Calculated properties

## the reaction PF3* → PF2* + F* on Rh(111)
r2SCAN+rVV10//rev-vdW-DF2 results
remark: the same calculation in rev-vdW-DF2 missed its lab check; the slab's lower magnetic state isn't used
activation energy from the adsorbed reactant: 1.05 eV
transition-state energy relative to the gas-phase reactant: -1.23 eV

## reaction Mo((CH3)3CN)2(HN(CH3)2)(N(CH3)2)(NH)* → Mo((CH3)3CN)2(N(CH3)2)(NH)* + HN(CH3)2* on Mo/N-terminated β-Mo2N(001)
optB88-vdW//rev-vdW-DF2 results
remark: the same calculation in rev-vdW-DF2 missed its lab check
activation energy from the adsorbed reactant: 0.07 eV

## Ti–ligand bond breaking in Ti(HN(CH3)2)(NH2)* to produce Ti(NH2)* + HN(CH3)2* on the N/Ti-terminated TiN(100) slab
optB88-vdW//rev-vdW-DF2 results
remark: the same calculation in rev-vdW-DF2 missed its lab check
activation energy from the adsorbed reactant: 0.97 eV

## cleavage of chlorine from surface-bound MoOCl4, with MoOCl3 and Cl both staying adsorbed, on tetragonal MoSi2(112) terminated by silicon
RPBE//rev-vdW-DF2 results
remark: the surface itself rearranges; the barrier may be too low, as DFT didn't follow the whole path; it probably has a faster way to split
activation energy from the adsorbed reactant: 0.07 eV
transition-state energy relative to the gas-phase reactant: -1.48 eV

## dissociation step *Ir(CO)4 → *Ir(CO)3 + *CO on the (111) facet of Ir
RPBE//rev-vdW-DF2 results
remark: a ligand is bound by another atom than usual
activation energy from the adsorbed reactant: 0.01 eV

## decomposition of adsorbed SiI3OC(CH3)(CHC(CH3)(O)) to adsorbed acetylacetonate and adsorbed SiI3 on the silicon-terminated (011) surface of PtSi (indexed with b < a < c), acac: acetylacetonate
rev-vdW-DF2 results
remark: this method missed its lab check; a lower, chelated state may have been missed; only an estimate, as no saddle converged
activation energy from the adsorbed reactant: 1.13 eV

## formation of Mo((CH3)3CN)* and (CH3)3CN* from Mo((CH3)3CN)2* on the Mo(111) slab
RPBE//rev-vdW-DF2 results
activation energy from the adsorbed reactant: 1.29 eV

## HfSi(210) surface reaction SiBr2I* → SiBrI* + Br* (Si-terminated slab, cell edges b < c < a)
RPBE//rev-vdW-DF2 results
activation energy from the adsorbed reactant: 0.08 eV

## surface step Mo(C6H6)(ads) → Mo(ads) + C6H6(ads) on Mo3Si(110) with Si termination
r2SCAN+rVV10//rev-vdW-DF2 results
remark: the same calculation in rev-vdW-DF2 missed its lab check; a much lower path may exist; DFT didn't follow the whole path
activation energy from the adsorbed reactant: 2.66 eV

## reaction Ni(CH3N(CH3)CHCH(CH3)O)(dmap)* → Ni(dmap)* + CH3N(CH3)CHCH(CH3)O* on Si-terminated NiSi2(111), dmap: 1-dimethylamino-2-propoxide
RPBE//rev-vdW-DF2 results
remark: an earlier saddle may be higher; the top lies below the separated reactants or products
activation energy from the adsorbed reactant: -0.25 eV

## reaction Ta(N(CH3)2)3(NH2)* → Ta(HN(CH3)2)(N(CH3)2)2(NH)* on N-terminated ε-TaN(10-11)
RPBE//rev-vdW-DF2 results
activation energy from the adsorbed reactant: 1.59 eV

## the reaction Ru(CH2C(CH)CH2)* → Ru* + CH2C(CH)CH2* on Ru(10-11)
rev-vdW-DF2 results
remark: this method missed its lab check; the saddle is mainly another motion than the bond's breaking
activation energy from the adsorbed reactant: 0.84 eV

## reaction SiH2CH3* → SiHCH3* + H* on Ru/Si-terminated CsCl-type RuSi(110)
optB88-vdW//rev-vdW-DF2 results
remark: the same calculation in rev-vdW-DF2 missed its lab check
activation energy from the adsorbed reactant: 0.68 eV

## the reaction SiH3SiH* → SiH3* + SiH* on Ni-terminated δ-Ni2Si(100) (axes b < a < c)
optB88-vdW//rev-vdW-DF2 results
remark: the same calculation in rev-vdW-DF2 missed its lab check
activation energy from the adsorbed reactant: 0.10 eV

## loss of one H atom from adsorbed AlH(CH3)Cl to the surface, forming Al(CH3)Cl* and H*, on Al-terminated Al3Ta(110)
RPBE//rev-vdW-DF2 results
remark: the top lies below the separated reactants or products
activation energy from the adsorbed reactant: 0.45 eV
transition-state energy relative to the gas-phase reactant: -0.88 eV

## C2H5(ads) → CH3(ads) + CH2(ads) on TaSi2(10-12) with Si termination
rev-vdW-DF2 results
remark: this method missed its lab check
activation energy from the adsorbed reactant: 1.82 eV

## CHOH* dissociation to HCO* + H* on the NiAl(110) surface exposing both Al and Ni
optB88-vdW//rev-vdW-DF2 results
remark: the same calculation in rev-vdW-DF2 missed its lab check
activation energy from the adsorbed reactant: 0.63 eV

## reaction AlH2(N(CH3)3)* → AlH(N(CH3)3)* + H* on Al-terminated γ-TiAl(110)
rev-vdW-DF2 results
remark: this method missed its lab check
activation energy from the adsorbed reactant: 0.16 eV

## elementary step NHN* + * → N2* + H* on Cu(111)
RPBE//rev-vdW-DF2 results
remark: the saddle is mainly another motion than the bond's breaking
activation energy from the adsorbed reactant: 0.35 eV

## the reaction SiICH2CHCH2* → SiCH2CHCH2* + I* on Ni/Si-terminated NiSi(111)
RPBE//rev-vdW-DF2 results
remark: the surface itself rearranges; the saddle has no imaginary mode on a rigid slab
activation energy from the adsorbed reactant: 0.06 eV

## CH3CH2CH2* dissociation to CH3CH2CH* + H* on the CoSi(100) surface exposing both Co and Si
rev-vdW-DF2 results
remark: this method missed its lab check
activation energy from the adsorbed reactant: 0.58 eV

## scission of surface-bound CH2C into surface-bound CH2 and a carbon adatom on Ni(111)
r2SCAN+rVV10//rev-vdW-DF2 results
remark: the same calculation in rev-vdW-DF2 missed its lab check
activation energy from the adsorbed reactant: 1.66 eV

## reaction CHNH2* → CNH2* + H* on Si-terminated ZrSi2(021) (axes c < a < b)
rev-vdW-DF2 results
remark: this method missed its lab check
activation energy from the adsorbed reactant: 0.96 eV

## reaction Sc(acac)2* → Sc(CH3C(O)CHC(CH2)O)(acac)* + H* on Al/Sc-terminated Al3Sc(111), acac: acetylacetonate
rev-vdW-DF2 results
remark: this method missed its lab check
activation energy from the adsorbed reactant: 0.60 eV

## reaction Al(N(CH3)2)2* → Al(N(CH3)2)* + N(CH3)2* on Al-terminated θ-CuAl2(001)
r2SCAN+rVV10//rev-vdW-DF2 results
remark: the same calculation in rev-vdW-DF2 missed its lab check; the surface itself rearranges
activation energy from the adsorbed reactant: 0.76 eV

## the reaction Si3H8* → SiH3SiHSiH3* + H* on Si-terminated CoSi2(111) precovered with 6.3 CH2CHCH2 per nm², 1.12 nm² cell
optB88-vdW//rev-vdW-DF2 results
remark: the same calculation in rev-vdW-DF2 missed its lab check on clean surfaces' barriers; the surface itself rearranges; the search may have missed a lower arrangement of the layer; the barrier may be too low, as DFT didn't follow the whole path
activation energy from the adsorbed reactant: 2.11 eV
transition-state energy relative to the gas-phase reactant: 1.47 eV

## the reaction Al(N(CH3)2)2* → Al(N(CH3)2)* + N(CH3)2* on Al/Ir-terminated IrAl(110)
r2SCAN+rVV10//rev-vdW-DF2 results
remark: the same calculation in rev-vdW-DF2 missed its lab check
activation energy from the adsorbed reactant: 0.93 eV

## dissociation of adsorbed CH3NH to adsorbed CH3 and NH on Si-terminated TiSi(210) (lattice constants b < c < a)
r2SCAN+rVV10//rev-vdW-DF2 results
remark: the same calculation in rev-vdW-DF2 missed its lab check
activation energy from the adsorbed reactant: 1.44 eV

## dissociation step *CH3CH(C)NC(CH3)NCH(CH)CH3 → *CH3CH(C)NC(CH3)N + *CH3CHCH on the (0001) facet of Co
rev-vdW-DF2 results
remark: this method missed its lab check
activation energy from the adsorbed reactant: 0.88 eV

## loss of one H atom from adsorbed CH2NH2 to the surface, forming CHNH2* and H*, on Al-terminated RuAl(100)
rev-vdW-DF2 results
remark: this method missed its lab check
activation energy from the adsorbed reactant: 1.67 eV

## elementary step BHBr2* + * → BHBr* + Br* on W(110)
RPBE//rev-vdW-DF2 results
activation energy from the adsorbed reactant: 0.08 eV
transition-state energy relative to the gas-phase reactant: -1.71 eV

## cleavage of hydrogen from surface-bound CH2CHCHC, with CHCHCHC and H both staying adsorbed, on tetragonal WSi2(112) terminated by silicon
RPBE//rev-vdW-DF2 results
remark: the surface itself rearranges
activation energy from the adsorbed reactant: 1.54 eV